Computed values

At the HSE06 with spin–orbit coupling level, electron transport in rhombohedral AgAsSe2 in R-3m shows a highest power factor over relaxation time (300 K) of 25 ×10¹⁰ W/(m K² s), a highest power factor over relaxation time (600 K) of 81 ×10¹⁰ W/(m K² s) and a highest power factor over relaxation time (900 K) of 150 ×10¹⁰ W/(m K² s). According to r2SCAN meta-GGA, SnSi2S6 in C2/c (at 600 K) has a lattice thermal conductivity within one 100 nm grain (a) of 1.1 W/(m K), a lattice thermal conductivity within one 100 nm grain (b) of 1.0 W/(m K) and a lattice thermal conductivity within one 100 nm grain (c) of 1.0 W/(m K).